DFT results

When tantalum-site titanium in B-Ta₂O₅ (defect formation energy minimized over growth conditions) is calculated with r2SCAN with HSE06 band edges, the formation energy for EF in the middle of the band gap is 0.57 eV.
We ran r2SCAN with HSE06 band edges on F on O's site in SrAl2GeO6 in C2/c (site 8f at 0.18 0.02 0.08, in the growth that favours it most) (remark: further charges may be stable) and found that its formation energy for EF in the middle of the band gap is 0.90 eV.